With r2SCAN meta-GGA, we obtain for cubic Pd12W in No. 204 a V/N of 15 Å^3/atom.